HSE06 hybrid DFT gives the (101) surface of Nb2Co (I4/mcm) (5.7 Å film) a computed electronic band gap of 0.00 eV.
r2SCAN meta-GGA gives Pd4P (I4_1/a) a DOS within ~0.2 eV of EF of 0.394 states/eV per atom.
r2SCAN meta-GGA gives a neutral Hg interstitial in Rb5Hg19 (I4/m) (24-atom cell) a largest displacement of a host atom of 0.916 Å.
r2SCAN meta-GGA predicts that As_Si in CaRhSi (P4/nmm) (on 1 of 8 sublattice sites) has a substitution energy of -0.20 eV.
PBEsol+DMFT predicts that a two-dimensional (2D) nanosheet of CrSb3S8 (R-3m) (2 monolayers) has a max. long-lived d moment (PM state) of 2.223 μB and a largest equal-time local magnetic moment of any d shell of 2.752 μB.
MS0 gives the (001) surface of HfPdAu2 (Pmmn) (5.0 Å film) (remark: doubtful) a work function of 4.71 eV.
HSE06 hybrid DFT predicts that Bi substituting for Mg in MgPb2SnS4 (P-1) (1 in 4) (remark: doubtful) has a substitution energy of 3.10 eV.
EV93 predicts that Hf2Ti3Ge4 (P2_1/c) has a DOS within ~0.4 eV of EF of 0.599 states/eV per atom.
WC gives a (110)-oriented MnFeAl2 surface (Fm-3m) (thickness t = 4.1 Å) (remark: doubtful: it includes the strain energy of another functional's geometry) a surface energy per unit area of 1.88 J m-2.
DFT (PBEsol) gives Pt4Ag2SeS5 (Cm) a transverse elastic wave velocity in the polycrystal of 1.622 km/s and a θD^el of 206.1 K.
r2SCAN+rVV10 gives a (100)-oriented Zr3FeCu surface (C2/m) (thickness t = 7.8 Å) (remark: doubtful: it includes the strain energy of another functional's geometry) a surface energy per unit area of 2.01 J m-2.
DFT (PBEsol) predicts that YScPd2 (Fm-3m) has a stiffness matrix element C44 of 28.37 GPa, a Hill-averaged Poisson ratio of 0.374, an aggregate compressional wave velocity VP of 4.469 km/s, a transverse elastic wave velocity in the polycrystal of 2.007 km/s and a θD^el of 251.9 K.
r2SCAN meta-GGA predicts that Sb_Sn in Sn2GeTe4 (P-1) (on 1 of 10 sublattice sites) has a DOS within ~0.4 eV of EF of 0.359 states/eV per atom.
DFT (PBEsol) predicts that a (100)-cut slab of HfCuSi2 (~7 Å thick, outermost Cu replaced by Ag) has a work function of 4.56 eV.
r2SCAN meta-GGA gives In_Hf× in Hf6InN (R-3) (32-atom supercell) an average outward displacement of the defect's nearest neighbors of 0.071 Å and a largest displacement of a host atom of 0.117 Å.
DFT (PBEsol) gives Ni5GaBi (P4/mmm) a DOS within ~0.4 eV of EF of 0.751 states/eV per atom.